[r2SCAN] InGaZnO4 with an amorphous structure, O atom (bonded to 1 Ga and 2 Zn; 2.54 Å from the defect) at interstitial H (charge -1; as H on metal; nearest metals Zn at 1.7 Å, Zn at 1.7 Å, Ga at 2.2 Å, In at 2.8 Å and In at 3.0 Å) (remark: such values missed their lab check; a learned potential made the glass; usually not the lowest form at this charge): ¹⁷O quadrupole coupling constant (C_Q) = 4.23 MHz, asymmetry parameter of the nuclear quadrupole interaction = 0.88